B2GP-PLYP-D3(BJ)//ωB97X-D3(BJ) run on the gas-phase dissociative electron attachment e⁻ + ScEt2(NH2) → ScEt2 + NH2⁻ (remark: not checked against measurements) finished: thermochemical threshold energy at 0 K = 3.83 eV
r2SCAN-D4//ωB97X-D3(BJ) run on gas-phase dissociative ionization e⁻ + Zr(tBu)(OMe)3 → Zr(OMe)3 + tBu⁺ + 2 e⁻ (remark: not checked against measurements) finished: thermochemical threshold energy at 0 K = 9.11 eV
r2SCAN-D4//ωB97X-D3(BJ) run on gas-phase ion-pair formation e⁻ + BCl2(hfac) → BCl2⁺ + hfac⁻ + e⁻, hfac: hexafluoroacetylacetonato (remark: not checked against measurements) finished: thermochemical threshold energy at 0 K = 8.72 eV
CCSD(T)//ωB97X-D3(BJ) run on gas-phase dissociative ionization e⁻ + As(NMe2)3 → As(NMe2)2 + NMe2⁺ (rearranged) + 2 e⁻ (remark: not checked against measurements) finished: thermochemical threshold energy at 0 K = 8.28 eV
B2GP-PLYP-D3(BJ)//ωB97X-D3(BJ) run on gas-phase dissociative ionization e⁻ + BBr3(NHMe2) → BBr3⁺ + HNMe2 + 2 e⁻ (remark: not checked against measurements) finished: thermochemical threshold energy at 0 K = 11.80 eV
PBE0-D3(BJ)//ωB97X-D3(BJ) run on gas-phase dissociative ionization e⁻ + SnH(NMe2) → SnH + NMe2⁺ (rearranged) + 2 e⁻ (remark: not checked against measurements) finished: thermochemical threshold energy at 0 K = 8.49 eV
PBE0-D3(BJ)//ωB97X-D3(BJ) run on the gas-phase ion-pair formation e⁻ + SeMe(NiPr2) → SeMe⁻ + NiPr2⁺ (rearranged) + e⁻ (remark: not checked against measurements) finished: thermochemical threshold energy at 0 K = 4.91 eV
r2SCAN-D4//ωB97X-D3(BJ) run on gas-phase dissociative ionization e⁻ + ScCl2(NEt2) → ScCl(NEt2)⁺ + Cl + 2 e⁻ (remark: not checked against measurements) finished: thermochemical threshold energy at 0 K = 10.98 eV
PBE0-D3(BJ)//ωB97X-D3(BJ) run on gas-phase dissociative ionization e⁻ + In(NH2)(NHtBu)2 → In(NH2)(NHtBu)⁺ + NHtBu + 2 e⁻ (remark: not checked against measurements) finished: thermochemical threshold energy at 0 K = 8.87 eV
r2SCAN-D4//ωB97X-D3(BJ) run on gas-phase dissociative electron attachment e⁻ + CoCp(CO)(OH2) → Co(CO)(OH2)⁻ + Cp (remark: not checked against measurements; a ground state's spin is unsure) finished: thermochemical threshold energy at 0 K = 2.44 eV
B2GP-PLYP-D3(BJ)//ωB97X-D3(BJ) run on gas-phase dissociative ionization e⁻ + PdF(acac) → Pd(acac) + F⁺ + 2 e⁻, acac: acetylacetonato (remark: not checked against measurements) finished: thermochemical threshold energy at 0 K = 20.80 eV
r2SCAN-D4//ωB97X-D3(BJ) run on the gas-phase dissociative electron attachment e⁻ + Sn(hmds)(OH) → Sn(hmds)⁻ + OH, hmds: bis(trimethylsilyl)amido (remark: not checked against measurements) finished: thermochemical threshold energy at 0 K = 2.72 eV